Crystal; Symmetry; System; Functional; Remark; Result
In3GaTe4; -; sheet, -0.75% uniaxial strain along a shortest lattice vector; r²SCAN; -; resulting in-plane strain in the transverse direction 0.188 %
Fe3Ni5; R-3m; (0001) biaxial strain, ε = -0.8%; PET-OMat-S (machine-learned potential); -; volume per atom 11.0 Å^3/atom
Be3MgSe4; P-43m; -; GGA-PBEsol; without LO-TO splitting; highest optical phonon frequency at Γ 540 cm^-1
Cu3Ti; Pm-3m; -; HSE03; -; calculated VBM–CBM gap 0.00 eV